Computed values

crystal & symmetry & case & method & result \\
\hline
barium aluminum tantalate (Ba$_2$AlTaO$_6$) & Fm$\bar{3}$m & - & PBEsol & calculated band gap 3.7 eV \\
Cs$_2$HgI & Cmcm & using the Cs$_2$HgBr cell parameters & r²SCAN & density of states within about 0.2 eV of the Fermi level 0.445 states/eV per atom \\
Ti4Cr & I4/m & +3% biaxial strain in the (001) plane & HSE12s & density of states within about 0.2 eV of the Fermi level 0.697 states/eV per atom; energy relative to the unstrained cell 23.62 meV/atom; mean in-plane stress, positive in tension 7.608 GPa \\
SrSc$_2$ZrO$_6$ & P$\bar{3}$m1 & - & r²SCAN & volume 14 Å³ per atom \\